## NaSrIn3P4 [P-43m], neutral P-on-In antisite, 36-atom cell, from the pure elements
GGA-PBE results
E_form: 2.1 eV

## wurtzite aluminum arsenide [P6₃mc], neutral aluminum monovacancy, 48-atom cell, As-rich growth conditions
r2SCAN+D3(BJ) results
remark: doubtful: it includes the strain energy of another functional's geometry
E_form: 3.7 eV